* Mg2CoWO6 [R3], Ag substituting for Mg (site 1 of 2), 1 in 8: PBEsol+SOC net spin moment of the cell 12.97 μB, largest spin moment on one atom 2.698 μB, largest orbital moment on one atom, in size 0.221 μB
* β-RbSiH₃: PET-OMAD-S (machine-learned potential) formation energy -0.16 eV per atom
* Hf6CN5 [C2/m]: LDA (remark: doubtful: it includes the strain energy of another functional's geometry) formation energy -2.04 eV per atom
* orthorhombic MnFe₂Ni₃ [Amm2], (010) slab, film thickness 6.9 Å: LDA density of states within about 0.2 eV of the Fermi level 1.323 states/eV per atom, spin polarisation near the Fermi level -25.97 %, largest spin moment on one atom 3.816 μB
* TiTa2W5 [I4/mmm]: SG4 density of states within about 0.4 eV of the Fermi level 0.851 states/eV per atom
* tetragonal Ba₂CuSi₂O₇ [P4̄2₁m]: PBEsol net magnetic moment 0.08 μB per atom
* Li2CaAg2P2 [R-3m], (10-11) surface, 10.9 Å film: LDA (remark: doubtful: it includes the strain energy of another functional's geometry) surface energy 1.18 J/m²
* orthorhombic Gd₂YZn₆Al₆ [Fmmm]: HSE06 volume 18.7 Å³ per atom